{"compound": "wurtzite AlN", "space_group": "P63mc", "system": "pair made of calcium on the aluminum site and magnesium on the aluminum site (Ca_Al–Mg_Al), charge +1, spin 3/2, about Cs symmetry, nucleus: Al with 4 N at 1.86 to 1.89 Å, 1.86 Å from the atom with the most spin, mean of 2 alike", "method": "HSE06", "remark": "a state with opposed spins is lower; the ground state is unsure; the isotropic part lacks core polarization", "principal ²⁷Al hyperfine coupling of smallest magnitude [MHz]": -8.38, "²⁷Al principal hyperfine constant A_ii (middle in magnitude) [MHz]": -9.08, "²⁷Al principal hyperfine constant A_ii (largest in magnitude) [MHz]": -9.37}